compound	symmetry	system	functional	net spin moment of the cell [μB]	largest spin moment on one atom [μB]
K₂LiScCl₆	#87	Ba incorporated on the K sublattice (Ba_{K}), site fraction 1/10	r²SCAN	1	0.173